LiSrAs (Pnma), (111) surface by DFT-r2SCAN → surface formation energy 0.78 J/m2
Nb3Ti2B6 (Amm2) by DFT-r2SCAN → bulk modulus 260 GPa
PtSrSi3 (I4mm) by r2SCAN, at 300 K with vibrations → V(300 K) from r2SCAN with phonon contributions 18.72 Å³/atom
Zn3MgSe4 (P-43m) by a fit to the RPA's screening (on r2SCAN's bands) → screening parameter μ 1.19 Å⁻¹
EuSr3O4 (Cmmm) by r2SCAN+rVV10 → net magnetization 0.88 μ_B/atom
Bi3SbO7 (P-1) by r2SCAN, an upper bound → E_nonpolar − E_polar 0.0 meV/atom, barrier height ΔE for switching the polarization from +P to −P 0.0 meV/atom
Ga4TeSe3 (Cm) by r2SCAN+rVV10 → formation energy -0.60 eV atom⁻¹
SnZn2SiP4 (I-4), anion: P by DFT-r2SCAN → hydrolysis energy (forming PH3) -1.32 eV per H₂O